Formula  Space group  System  Method  Result  expt.
Cu2O  Pn-3m  +2.4% biaxial strain in the (111) plane, other dimensions held  DFT-PBE  energy relative to the unstrained cell 9.768 meV/atom; mean in-plane stress, positive in tension 4.921 GPa  -
hexagonal silicon carbide  P6_3/mmc  -  rev-vdW-DF2  hole mass (harmonic mean over directions) 0.530 m_e  SiC (6H, P63mc): hole mass = 1 m_e (single overall value)